MnAu in Pm-3m, #221, on the lattice of MnZn / PBE / elastic constant C12 286.4 GPa / elastic constant C44 147.5 GPa / largest spin moment on one atom 3.465 μB / Poisson's ratio (Hill average) 0.421; vs measured: unstrained MnAu (body-centred tetragonal, c/a < 1, P4/mmm): ordered moment 4.2 μB (for Mn)